formula & method & highest polar LO phonon frequency [1/cm] \\
\hline
pyrite-type zinc dioxide & DFT-r2SCAN & 457 \\